{"compound": "S1 Sc3 Se2", "space_group": "No. 71", "system": "(100) face, 5.6 Å slab", "method": "r²SCAN+SOC", "surface energy σ [J m⁻²]": 0.96}
{"compound": "Au6 Cu1 In2", "space_group": "No. 136", "system": "(001) face, 4.0 Å slab", "method": "HISS", "remark": "doubtful: it includes the strain energy of another functional's geometry", "surface energy σ [J m⁻²]": 0.98}
{"compound": "Ag1 Al1 Zr1", "space_group": "No. 194", "system": "(112̄0) face, 9.1 Å slab", "method": "rev-vdW-DF2", "remark": "doubtful: it includes the strain energy of another functional's geometry", "surface energy σ [J m⁻²]": 1.65}
{"compound": "Cr2 V3", "space_group": "No. 139", "system": "(001) face, 7.3 Å slab", "method": "BEEF-vdW", "surface energy σ [J m⁻²]": 2.72}
{"compound": "C2 Nb1 Ta2 W1", "space_group": "No. 156", "system": "(112̄0) face, 9.3 Å slab", "method": "PET-OMat-S (machine-learned potential)", "surface energy σ [J m⁻²]": 3.17}
{"compound": "In1 Li2 Mg1", "space_group": "No. 225", "system": "(110) face, 9.4 Å slab", "method": "HSE12s+SOC", "remark": "doubtful: it includes the strain energy of another functional's geometry", "surface energy σ [J m⁻²]": 0.68}
{"compound": "Cr1 Ru2 Zn1", "space_group": "No. 123", "system": "(110) face, 6.1 Å slab", "method": "r2SCAN", "surface energy σ [J m⁻²]": 2.49}
{"compound": "Mo5 Nb1 Ta2", "space_group": "No. 139", "system": "(100) face, 11.2 Å slab", "method": "PBEsol", "surface energy σ [J m⁻²]": 3.03}
{"compound": "Al2 Bi1 Sb1", "space_group": "No. 122", "system": "(110) face, 17.7 Å slab", "method": "PBEsol", "surface energy σ [J m⁻²]": 0.56}
{"compound": "C1 K1 N1 Se1", "space_group": "No. 14", "system": "(010) face, 7.5 Å slab", "method": "LDA", "remark": "doubtful: it includes the strain energy of another functional's geometry", "surface energy σ [J m⁻²]": 0.15}
{"compound": "Ba3Cu2Si4", "space_group": "C2/m", "system": "(110) surface, 7.7 Å film", "method": "HISS+SOC", "remark": "doubtful: it includes the strain energy of another functional's geometry", "surface energy σ [J m⁻²]": 0.69}
{"compound": "Pd1 Si1 Ti1", "space_group": "No. 62", "system": "(010) face, 3.7 Å slab", "method": "HISS+SOC", "remark": "doubtful: it includes the strain energy of another functional's geometry", "surface energy σ [J m⁻²]": 2.13}